First-principles data

Task: estimate the r2SCAN+rVV10 result for monolayer Ga2S3 in the α-In2Se3 structure (at +1% biaxial strain, uniform polarization reversal at fixed lattice, starting with the fourfold metal below and sixfold above, s is the path length over all atoms) (remark: not checked against measurements).
Answer: energy relative to the start at s = 2.09 Å 73.0 meV per 5-atom cell